Calculated properties

ilmenite-type zinc metagermanate, under +3% shear between [1-100] and [0001]; SCAN; calculated lowest direct bandgap: 3.221 eV
dry ice (carbon dioxide), uniaxial ε_[110] = +3%, ε⊥ = 0; DFT (LDA); calculated lowest direct bandgap: 7.501 eV
ordered Zn0.5Hg0.5S0.25Se0.75 (#156); DFT-HSE06; calculated lowest direct bandgap: 0.799 eV
ordered Ga0.875Al0.125Te0.125Se0.875 (#156), 1 GPa; rev-vdW-DF2; calculated lowest direct bandgap: 0.541 eV
Ag1 C1 N1 O1 (#160), cell parameters taken from NaNCO; DFT (LDA); calculated lowest direct bandgap: 1.568 eV
H6 Rh1 Y1 (#166); DFT-HSE06; calculated lowest direct bandgap: 2.972 eV
ordered AgIn0.5Ga0.5O2 (#164); DFT-HSE06; calculated lowest direct bandgap: 2.767 eV
xenon tetrafluoride (#87), under +4.5% shear between [001] and [110]; r2SCAN+D3(BJ); calculated lowest direct bandgap: 3.883 eV
germanium diselenide (#43), (100) biaxial strain, ε = -2.4%; DFT-PBEsol; calculated lowest direct bandgap: 1.452 eV [experiment: unstrained GeSe2 (P21/c): band gap 2.5 eV (crystalline)]
Cs4Ag2PAs (Amm2); DFT (LDA); calculated lowest direct bandgap: 0.900 eV
F6 Mg3 S2 Si1 (#164); r2SCAN+D3(BJ); calculated lowest direct bandgap: 4.472 eV
C4H6N2Se4 (#2), 1 GPa; HSE06+D3; calculated lowest direct bandgap: 1.549 eV